At the r2SCAN+rVV10 level, the reaction Si-H + NH3 → Si-NH2 + H2 of one molecule with one Si-H bond in amorphous hydrogenated silicon-rich nitride (SiN:H) with 13 atomic percent hydrogen (simulation cell Si52N56H16) (at one 1.49 Å bond picked for a low product, with the attacked Si bonded to 1 H, 2 N and 1 Si, and the leaving H to 1 Si, in the product) (remark: the glass is a bond-switching model) shows an internuclear distance r between the attacked silicon and the nitrogen of the attacking molecule of 1.72 Å.